Calculated properties

## Si substituting for N near the Si₃N₄/GaN interfaces on both polar faces, 3.9 Å from the Si₃N₄/Ga-face GaN(0001) interface (interface 1), on the GaN side
r2SCAN results
remark: one site in one model; a metastable level in HSE06; includes a wider rearrangement of the stack; the same calculation in HSE06 missed its lab check
Fermi level position above the GaN VBM where the stable charge state changes between +2 and +1: 2.00 eV
Fermi level position above the GaN VBM where the stable charge state changes between +1 and 0: 1.84 eV

## a Ga vacancy with added H near the interface of SiO2 on the polar faces of GaN, 3.3 Å into the GaN from interface 1, the Ga face, (0001), of GaN against SiO2
HSE06 results
remark: one site in one model; a metastable level; the defect moves or rebonds away from this site; this method missed its lab check
Fermi level position above the GaN VBM where the stable charge state changes between +3 and +2: 0.83 eV

## N on O's site near the interface of Al2O3 on GaN(0001), 2.7 Å into the amorphous Al2O3 from interface 1, the Ga face, (0001), of GaN against Al2O3, at a site bonded to 3 Al
r2SCAN results
remark: one site in one model; one charge is only metastable; the glass itself may hold the carrier; includes a wider rearrangement of the stack; not converged with the cell's size; the same calculation in HSE06 missed its lab check
Fermi level position above the GaN VBM where the stable charge state changes between +1 and 0: -0.51 eV

## Ga vacancy decorated with H near the interface of an Al₂SiO₅ overlayer on GaN(0001), 3.5 Å from the Al₂SiO₅/Ga-face GaN(0001) interface (interface 1), on the GaN side
r2SCAN results
remark: one site in one model; a metastable level in HSE06; the defect moves or rebonds away from this site; includes a wider rearrangement of the stack; a broken-symmetry spin state; the same calculation in HSE06 missed its lab check
Fermi level position above the GaN VBM where the stable charge state changes between +2 and +1: 1.92 eV